DFT results

formula & space group & theory & result \\
\hline
Sr3Ge2O7 & I4/mmm, no. 139 & r2SCAN & energy above hull (E_hull) 76 meV atom⁻¹; cohesive energy 5.33 eV/atom; ρ_calc 5.93 g cm⁻³ \\
FrAuCl3 & I4/mmm & r2SCAN+rVV10 & energy above hull (E_hull) 0.0 meV atom⁻¹; ρ_calc 5.88 g cm⁻³; spin-orbit-corrected formation energy per atom -1.300 eV/atom \\